First-principles data

When the (010) surface of calciborite (CaB2O4) in Pccn is calculated with r2SCAN meta-GGA, the surface energy is 0.4 J/m2.
When the (11-20) surface of NiPt3Al6 in P3m1 (no spin) is calculated with r2SCAN meta-GGA, the surface energy is 1.6 J/m2.
When the (100) surface of tetragonal SrTiO3 in I4/mcm is calculated with r2SCAN meta-GGA, the surface energy is 1.2 J/m2.
We ran r²SCAN+rVV10 on a (100)-oriented N2 W1 surface in Fd-3m (remark: may be polar) and found that its surface energy is 2.2 J/m2.